{"formula": "BiRhSm", "sg": "F-43m, no. 216", "xc": "PBE", "calculated density [g/cm3]": 9.97, "energy above the convex hull of competing phases [meV per atom]": 23, "DOS at E_F [per eV per atom]": 1.26}
{"formula": "CrZrF6", "sg": "I4/mmm", "xc": "r²SCAN", "calculated density [g/cm3]": 3.07, "energy above the convex hull of competing phases [meV per atom]": 55, "crystal binding energy relative to isolated atoms [eV/atom]": 5.31}
{"formula": "CsAgCl2", "sg": "P3121", "xc": "r²SCAN", "calculated density [g/cm3]": 3.54, "energy above the convex hull of competing phases [meV per atom]": 34, "crystal binding energy relative to isolated atoms [eV/atom]": 2.98}
{"formula": "alpha-uranium trioxide", "sg": "P-3m1, no. 164", "xc": "r²SCAN+rVV10", "calculated density [g/cm3]": 9.37, "energy above the convex hull of competing phases [meV per atom]": 39, "crystal binding energy relative to isolated atoms [eV/atom]": 6.84, "observed": "density = 7.3 g/cm³ (α, hexagonal)"}
{"formula": "SrPtSn", "sg": "Pnma", "xc": "r²SCAN", "calculated density [g/cm3]": 9.11, "energy above the convex hull of competing phases [meV per atom]": -36, "crystal binding energy relative to isolated atoms [eV/atom]": 4.51, "DOS at E_F [per eV per atom]": 0.39}
{"formula": "HHfNi", "sg": "P-1, no. 2", "xc": "r²SCAN", "calculated density [g/cm3]": 11.87, "crystal binding energy relative to isolated atoms [eV/atom]": 4.93, "DOS at E_F [per eV per atom]": 0.329}
{"formula": "V3S4 (trivanadium tetrasulfide)", "sg": "C2/m, no. 12", "case": "non-spin-polarized", "xc": "r²SCAN", "calculated density [g/cm3]": 4.43, "crystal binding energy relative to isolated atoms [eV/atom]": 4.81, "DOS at E_F [per eV per atom]": 0.597}
{"formula": "Cl6FePd", "sg": "C2, no. 5", "xc": "r²SCAN+U+rVV10", "calculated density [g/cm3]": 2.79}
{"formula": "F8Mn3", "sg": "P-1, no. 2", "xc": "r²SCAN", "calculated density [g/cm3]": 3.59, "energy above the convex hull of competing phases [meV per atom]": 18, "crystal binding energy relative to isolated atoms [eV/atom]": 4.36}
{"formula": "WO2F2 (tungsten difluoride dioxide)", "sg": "P2_12_12_1, no. 19", "xc": "r²SCAN+rVV10", "calculated density [g/cm3]": 5.84, "energy above the convex hull of competing phases [meV per atom]": 102, "crystal binding energy relative to isolated atoms [eV/atom]": 5.71}
{"formula": "CoGeMnNi", "sg": "F-43m, no. 216", "xc": "r²SCAN", "calculated density [g/cm3]": 8.43, "energy above the convex hull of competing phases [meV per atom]": -3, "crystal binding energy relative to isolated atoms [eV/atom]": 4.41, "DOS at E_F [per eV per atom]": 0.25}
{"formula": "Rb2AgAuI6", "sg": "C2/m", "xc": "r²SCAN+rVV10", "calculated density [g/cm3]": 5.18, "energy above the convex hull of competing phases [meV per atom]": 3, "crystal binding energy relative to isolated atoms [eV/atom]": 2.52}
{"formula": "F5K2Ni", "sg": "Cmmm, no. 65", "xc": "r²SCAN+U", "calculated density [g/cm3]": 3.17}
{"formula": "Ba2KO", "sg": "Cmme, no. 67", "xc": "PBE", "calculated density [g/cm3]": 2.49, "energy above the convex hull of competing phases [meV per atom]": -30, "crystal binding energy relative to isolated atoms [eV/atom]": 3.23, "DOS at E_F [per eV per atom]": 0.76}
{"formula": "Cl2O6Pb2PdSe2", "sg": "P2_1/c, no. 14", "xc": "r²SCAN", "calculated density [g/cm3]": 5.84, "energy above the convex hull of competing phases [meV per atom]": -15, "crystal binding energy relative to isolated atoms [eV/atom]": 3.69, "observed": "Cl2O6Pb2PdSe2 (monoclinic): density = 5.897 g/cm³ (calculated from X-ray cell)"}
{"formula": "MnO6PoSr2", "sg": "Fm-3m, no. 225", "xc": "r²SCAN+U", "calculated density [g/cm3]": 6.61, "energy above the convex hull of competing phases [meV per atom]": 58}
{"formula": "CuF11NaZr2", "sg": "P-1, no. 2", "xc": "r²SCAN", "calculated density [g/cm3]": 3.78, "energy above the convex hull of competing phases [meV per atom]": 13, "crystal binding energy relative to isolated atoms [eV/atom]": 5.21}
{"formula": "Te6Th2Tl", "sg": "Immm, no. 71", "xc": "r²SCAN+rVV10", "calculated density [g/cm3]": 7.45, "energy above the convex hull of competing phases [meV per atom]": -18, "crystal binding energy relative to isolated atoms [eV/atom]": 4.45, "DOS at E_F [per eV per atom]": 0.09}
{"formula": "CaFe2O4 (calcium ferrite)", "sg": "I-4, no. 82", "xc": "PBE", "calculated density [g/cm3]": 3.33, "energy above the convex hull of competing phases [meV per atom]": -2, "crystal binding energy relative to isolated atoms [eV/atom]": 5.25, "observed": "CaFe2O4 (Pnma): density = 4.68 g/cm³"}
{"formula": "HgO2Sr", "sg": "R-3, no. 148", "xc": "r²SCAN", "calculated density [g/cm3]": 7.12, "energy above the convex hull of competing phases [meV per atom]": 23, "crystal binding energy relative to isolated atoms [eV/atom]": 3.81}
{"formula": "CuF4Mn", "sg": "P2_1/c, no. 14", "xc": "r²SCAN+U", "calculated density [g/cm3]": 4.38, "energy above the convex hull of competing phases [meV per atom]": -7}
{"formula": "IrNi2W", "sg": "Pmmn, no. 59", "xc": "r²SCAN", "calculated density [g/cm3]": 16.18, "energy above the convex hull of competing phases [meV per atom]": 21, "crystal binding energy relative to isolated atoms [eV/atom]": 6.25, "DOS at E_F [per eV per atom]": 0.75}
{"formula": "Mn3Rb2Te4", "sg": "Ibam, no. 72", "xc": "r²SCAN+rVV10", "calculated density [g/cm3]": 4.76, "energy above the convex hull of competing phases [meV per atom]": -67, "crystal binding energy relative to isolated atoms [eV/atom]": 3.36}
{"formula": "H3MnO4Tl", "sg": "C2, no. 5", "xc": "r²SCAN+U+rVV10", "calculated density [g/cm3]": 5.91, "energy above the convex hull of competing phases [meV per atom]": 53}
{"formula": "CuF6K", "sg": "R-3, no. 148", "xc": "r²SCAN", "calculated density [g/cm3]": 3.35, "crystal binding energy relative to isolated atoms [eV/atom]": 2.88}
{"formula": "Y2ZnPbBi", "sg": "R-3m", "xc": "r²SCAN", "calculated density [g/cm3]": 8.07, "energy above the convex hull of competing phases [meV per atom]": 0, "crystal binding energy relative to isolated atoms [eV/atom]": 3.74, "DOS at E_F [per eV per atom]": 0.15}
{"formula": "Co2Na2O5Zn", "sg": "P-3, no. 147", "xc": "r²SCAN", "calculated density [g/cm3]": 4.81, "energy above the convex hull of competing phases [meV per atom]": 95, "crystal binding energy relative to isolated atoms [eV/atom]": 4.23, "DOS at E_F [per eV per atom]": 0.17}
{"formula": "Ag2O4Re", "sg": "P3m1, no. 156", "xc": "r²SCAN", "calculated density [g/cm3]": 6.06, "energy above the convex hull of competing phases [meV per atom]": 93, "crystal binding energy relative to isolated atoms [eV/atom]": 4.64}
{"formula": "BrI2In", "sg": "P1, no. 1", "xc": "r²SCAN+rVV10", "calculated density [g/cm3]": 5.07, "energy above the convex hull of competing phases [meV per atom]": 8, "crystal binding energy relative to isolated atoms [eV/atom]": 2.50}
{"formula": "Co6Ge6Yb", "sg": "P6/mmm, no. 191", "xc": "r²SCAN", "calculated density [g/cm3]": 9.32, "energy above the convex hull of competing phases [meV per atom]": 65, "crystal binding energy relative to isolated atoms [eV/atom]": 4.31, "DOS at E_F [per eV per atom]": 0.63}
{"formula": "InAl3O6", "sg": "R32", "xc": "PBE", "calculated density [g/cm3]": 4.95, "energy above the convex hull of competing phases [meV per atom]": 65, "crystal binding energy relative to isolated atoms [eV/atom]": 5.69}
{"formula": "Ca3Co5O10", "sg": "P-1, no. 2", "xc": "r²SCAN+U", "calculated density [g/cm3]": 4.91, "energy above the convex hull of competing phases [meV per atom]": 55}